CoCeSb2 (space group P4/nmm, tetragonal) | DFT (r2SCAN) | reflectance at 450 nm: 43 % | reflectance at 550 nm: 48 % | reflectance at 633 nm: 56 % | reflectance at 650 nm: 56 %